Simulation summary

[r2SCAN] TiAuAl, slab model of the (11-20) surface, with a thickness of about 11 Å: E_vac − EF = 4.6 eV
[rev-vdW-DF2] Co2AgCu3 (P3m1, No. 156) (remark: doubtful: it includes the strain energy of another functional's geometry): heat of formation = 0.1 eV per atom
[r2SCAN] Y5Sc4Rh4 (I4/m, No. 87), (1 0 1) face, 11.8 Å thick: electronic density of states near the Fermi level (within about 0.2 eV) = 0.816 states/eV per atom
[r2SCAN+rVV10] Ag3PSe4 (Pmn21, No. 31), Te_{P}, 1 of 4 replaced: energy of substitution = 1.2 eV
[MACE-MPA-0 (machine-learned potential)] Sc3O (P6322, No. 182), V_{Sc}⁰, supercell of 24 atoms, under oxygen-rich conditions: formation energy E_f = -0.2 eV
[PET-OMAD-S (machine-learned potential)] Zr3CuP (Cmcm, No. 63): V/N = 19 Å^3/atom
[vdW-DF3-opt1] HfPt2S6 (R-3, No. 148), two-dimensional crystal, 1 ML: effective mass of electrons = 0.90 m₀
[PET-OMat-S (machine-learned potential)] CaY2ZrP4 (P2/m, No. 10), Sc_{Zr}, 1 of 4 replaced: energy of substitution = 0.3 eV
[PBEsol] Pb2Sn3HgTe6 (P-1), neutral Sn vacancy (site 1 of 2), 36-atom cell: electronic density of states near the Fermi level (within about 0.4 eV) = 0.356 states/eV per atom
[HSE06] MnFe2CoNi2 (P4mm, No. 99), (1 1 0) face, 3.5 Å thick: electronic density of states near the Fermi level (within about 0.2 eV) = 0.216 states/eV per atom, spin polarization P close to the Fermi level = 35.15 %, highest spin magnetic moment among all atomic sites = 4.174 Bohr magnetons
[r2SCAN+rVV10] FeCo6P4 (P-6m2, No. 187) (remark: not the ground state; doubtful: the run may have ended in a false, metastable or unconverged electronic or spin state): electronic density of states near the Fermi level (within about 0.4 eV) = 0.567 states/eV per atom, spin polarization P close to the Fermi level = -37.12 %, highest spin magnetic moment among all atomic sites = 3.095 Bohr magnetons
[PBEsol] Sc3GaO (Pm-3m, No. 221), S_{O}, 1 of 7 replaced: electronic density of states near the Fermi level (within about 0.4 eV) = 0.634 states/eV per atom
[r2SCAN+SOC] YbCu4Al8 (Immm, No. 71): electronic density of states near the Fermi level (within about 0.4 eV) = 0.686 states/eV per atom
[PBEsol] BaSr8Ca4 (I4/m), (100) surface, 14.8 Å film: E_vac − EF = 2.6 eV
[PBEsol] Sc4Ru2ZnGa (R-3m, No. 166): bulk modulus = 122 GPa
[LDA] Au6Cu5 (Immm, No. 71), Zn_{Au} (next to 5 Au and 6 Cu), 1 of 18 replaced (remark: doubtful: it includes the strain energy of another functional's geometry): energy of substitution = -0.3 eV